Computed values

L-Ta3LiO8
functional: GW (G₀W₀@r²SCAN)
computed band gap: 5.65 eV

Na2KSb (Fm-3m, #225)
functional: HSE06 hybrid DFT
computed band gap: 1.50 eV
expt.: band gap 1.0 eV

rock-salt BaO (Fm-3m, #225)
functional: GW (G₀W₀@r²SCAN)
computed band gap: 3.84 eV
expt.: band gap 3.8 eV (cubic, 300 K)

Au5GeBi (P4/mmm)
functional: HSE06 hybrid DFT
computed band gap: 0.00 eV

Hg2RbBSe4 (I222, #23)
functional: HSE06 hybrid DFT
computed band gap: 1.42 eV

Al5Rh4Ti (P4/mmm, #123)
functional: r2SCAN meta-GGA
computed band gap: 0.00 eV

Cu6GeWSe8 (P63mc, #186)
functional: HSE06 hybrid DFT
computed band gap: 1.39 eV
expt.: Cu6GeWSe8 (hexagonal): band gap 1.59 eV (polycrystal)

AlTlRb2Sb2 (Ibam, #72)
functional: r²SCAN+rVV10
computed band gap: 0.24 eV

PaCoAcO5 (C2/c, #15)
functional: HSE06 hybrid DFT
computed band gap: 4.11 eV

PmCs3Sb2O6 (P-3m1, #164)
functional: HSE06 hybrid DFT
remark: 4f levels left out
computed band gap: 3.93 eV

Rb2Mn3Br8 (R-3m)
functional: HSE06 hybrid DFT
computed band gap: 4.21 eV

Na2InPuI6 (R3)
functional: r²SCAN+rVV10
computed band gap: 0.84 eV

InNaGeSe4 (I-4, #82)
functional: HSE06 hybrid DFT
computed band gap: 2.69 eV

PuO8I2 (P21/c, #14)
functional: HSE06 hybrid DFT
computed band gap: 3.08 eV

Fe2TaTe3 (P21/m)
functional: HSE06 hybrid DFT
computed band gap: 0.00 eV

AlErTeO6 (P-31c, #163)
functional: HSE06 hybrid DFT
remark: 4f levels left out
computed band gap: 5.57 eV

ZrCaO3 (R-3, #148)
functional: HSE06 hybrid DFT
computed band gap: 6.53 eV

PrSF (P4/nmm, #129)
functional: HSE06 hybrid DFT
remark: 4f levels left out
computed band gap: 2.17 eV
expt.: optical gap 2.6 eV (tetragonal, PbFCl type, diffuse reflectance)

Sn2NpTl3Te6 (C2/m, #12)
functional: r²SCAN+rVV10
computed band gap: 0.00 eV

UNa2GeTe4 (P2/m, #10)
functional: HSE06 hybrid DFT
computed band gap: 1.18 eV

Sn4Co4Ca3 (I-43m, #217)
functional: r2SCAN meta-GGA
computed band gap: 0.00 eV

C22H22CoN8O6S2 (P-1, #2)
functional: HSE06 hybrid DFT
computed band gap: 3.58 eV

RbKCd2Cl6 (Cmcm)
functional: r²SCAN+rVV10
computed band gap: 4.08 eV

Mo3Te4S2 (P3m1, #156)
functional: HSE06 hybrid DFT
computed band gap: 0.00 eV